We ran rev-vdW-DF2 on Ga2O3 [Pbcn] (+2% uniaxial strain along [001], other dimensions held) and found that its theoretical energy band gap is 2.2 eV. Experiment gives unstrained Ga2O3 (C2/m) a band gap of 4.9 eV (bulk). When HgCd3Ti4 [I4/mmm] is calculated with BEEF-vdW, the magnetization M is 0.5 Bohr magnetons per atom. We ran r2SCAN on BaSb2Al2O7 [R32] and found that its min. optical phonon freq. at Γ (imag. as negative) is 49.58 cm⁻¹, its one-third of the trace of the high-frequency dielectric tensor is 3.256, its orientationally averaged refractive index in the long-wavelength limit is 1.805 and its Δn (n_e − n_o) is -0.110. We ran HSE06 on Pt3Zn2Sb [P-3m1] (remark: doubtful: it relaxed to a cell whose proportions differ from the given one's by over 8%) and found that its formation energy is -0.5 eV per atom. We ran PBEsol on TaLaCa2O6 [R-3] and found that its theoretical energy band gap is 3.8 eV. When tungsten diarsenide [C2/m] ([010] axis strained by +3%, remaining dimensions unchanged) is calculated with PBEsol, the mean density of states in a window of roughly ±0.2 eV centred on E_F is 0.413 states/eV per atom, the strain energy is 10.96 meV atom⁻¹ and the uniaxial stress (+ tensile, − compressive) is 6.640 GPa. When BaSb [P-6m2] is calculated with PBEsol, the mean atomic volume is 42 Å³/atom. When Ti3Pt4 [I4/mmm] (-0.8% uniaxial strain along [100]) is calculated with HSE06, the mean density of states in a window of roughly ±0.2 eV centred on E_F is 0.498 states/eV per atom, the strain energy is 0.371 meV atom⁻¹ and the uniaxial stress (+ tensile, − compressive) is -0.883 GPa. We ran LDA on AlCa3O [Pm-3m] (+0.5% [110] uniaxial strain) and found that its mean density of states in a window of roughly ±0.2 eV centred on E_F is 0.740 states/eV per atom. When ZnCaBaTe3 [Cmcm] is calculated with MS-PBEl, the formation energy is -1.3 eV per atom. We ran PET-MAD-S 1.6 (machine-learned potential) on MoSiGe [P3_212] (remark: without LO-TO splitting) and found that its ω_max(Γ) is 350 cm⁻¹. When CuAu2SrGe [Imm2] (constrained to the SrAu2AgGe lattice) is calculated with PBEsol, the mean density of states in a window of roughly ±0.2 eV centred on E_F is 0.440 states/eV per atom, the directionally averaged bare plasma frequency is 4.885 eV and the mean ρ_0 × λ over crystal directions is 15.04 10⁻¹⁶ Ω m². When RbGaBr3 [C2/m] is calculated with r2SCAN, the directionally averaged hole effective mass (harmonic mean) is 1.981 m0 and the maximum zone-centre vibrational frequency of the computational cell is 310.9 cm⁻¹. We ran r2SCAN on In3Pd2 [P-3m1] (-2% [11-20] uniaxial strain) (remark: doubtful: the k-mesh, or the interpolation on it, may be too coarse; without LO-TO splitting) and found that its ω_max(Γ) is 179 cm⁻¹. We ran SCAN+rVV10 on Ti5Ru3 [P4/mmm] and found that its formation energy is -0.7 eV per atom. We ran LDA on ZrRu4Si3 [P4/mmm] (on the lattice of ZrRu4Al3) and found that its theoretical energy band gap is 0.0 eV. When Al4MgSr [P6/mmm] (-2% [11-20] uniaxial strain) is calculated with HISS, the mean density of states in a window of roughly ±0.2 eV centred on E_F is 0.361 states/eV per atom. When In4GaPAs4 [Imm2] (-1.6% uniaxial strain along [010]) is calculated with r2SCAN+SOC, the strain energy is 1.924 meV atom⁻¹ and the uniaxial stress (+ tensile, − compressive) is -1.449 GPa. We ran r2SCAN on cadmium gallate [Imma] and found that its electron band mass is 0.22 m0. When PtPdAl2 [Fm-3m] is calculated with MS2, the theoretical energy band gap is 0.0 eV. When Zr3C2 [R-3m] is calculated with r2SCAN+rVV10, the mean atomic volume is 16 Å³/atom. When AlB2As3 [P3m1] is calculated with r2SCAN, the mean atomic volume is 17 Å³/atom. We ran PBEsol on VTi2Si3 [Amm2] ((100)-plane biaxial strain: -1.6%) (remark: without LO-TO splitting) and found that its ω_max(Γ) is 416 cm⁻¹. We ran LDA on BaSrSc2Te6 [Cm] (remark: doubtful: it includes the strain energy of another functional's geometry) and found that its formation energy is -1.2 eV per atom. When magnesium hexafluorozirconate [R-3] is calculated with r2SCAN, the mean atomic volume is 16 Å³/atom. When Al2GaPN2 [P3m1] is calculated with PBEsol, the mean density of states in a window of roughly ±0.2 eV centred on E_F is 0.103 states/eV per atom. When TiWV2Ge2 [P4mm] is calculated with PBEsol, the min. optical phonon freq. at Γ (imag. as negative) is 100.2 cm⁻¹. We ran LDA on TiAl [Pmma] and found that its theoretical energy band gap is 0.0 eV. Experimentally, TiAl (phase not stated) has a band gap of 0 eV (metallic, no gap). When Cu2AuMg3 [P-3m1] is calculated with HSE06, the mean density of states in a window of roughly ±0.2 eV centred on E_F is 0.244 states/eV per atom. We ran HSE06 on Rb3HCl2 [P-3m1] and found that its theoretical energy band gap is 4.3 eV. We ran r2SCAN on ScInRb2S4 [P-3m1] and found that its ε_s is 13. When MoZrHfN2 [R3m] is calculated with MS0, the formation energy is -1.1 eV per atom.